Computed values

Mg<sub>4</sub>ZnGa (No. 123) was studied in SevenNet-0 (machine-learned potential), where its shear modulus (Hill average) equals 8.25 GPa, its Young's modulus (Hill average) equals 23.24 GPa, its elastic constant C11 equals 51.18 GPa, its elastic constant C12 equals 39.03 GPa, its elastic constant C13 equals 40.32 GPa and its elastic constant C33 equals 42.67 GPa. Within DFT (PBEsol), Ta<sub>2</sub>SbAsO<sub>10</sub> (No. 81) is found to have a shear modulus (Hill average) of 52.02 GPa, a Young's modulus (Hill average) of 124.5 GPa, a highest zone-centre vibration of the computed cell of 915.3 cm⁻¹, an energy of mixing from TaAsO5 and TaSbO5 in the P4/n structure of 18.12 meV/atom, a Poisson's ratio (Hill average) of 0.197 and a longitudinal speed of sound in a polycrystal of 4.559 km/s.